Calculated properties

Within DFT-PBE, GeSnO4 (P21) is found to have a formation energy of -1.45 eV/atom.
Within DFT-PBE, the (1 1 0) face of orthorhombic TiMoSi4 (#22) (4.0 Å film) is found to have a WF of 4.28 eV.
A (110)-cut slab of AlSb (about 9 Å thick, with P for the outermost Sb) was studied in SCAN, where its valence band maximum below the vacuum level equals 5.27 eV.
Within HSE06@PBE, the (11-20) surface of Al2PSb (P3m1) (6.1 Å film) is found to have a computed E_g^dir of 1.540 eV.